{"formula": "GaN(10-10) surface without adsorbates", "case": "reaction NH3(g) → NH2* + H* (dissociative adsorption; NH2 goes to the Al atom and H to the N atom) at two bonded surface atoms (bare Al and bare N), 1.32 nm² supercell", "xc": "r²SCAN+rVV10", "remark": "a state may be no true minimum", "new N-Al bond length in the product [Å]": 1.80, "new H-N bond length in the product [Å]": 1.02}
{"formula": "a-Al2O3 with 7.2 F/nm²", "case": "reaction F* + aniline → NHPh* + HF, surface cell area 1.11 nm²", "xc": "r²SCAN+rVV10", "remark": "one patch of a glass that a learned potential made; the slab has a lower form", "newly formed N-Al bond length in the product [Å]": 1.81}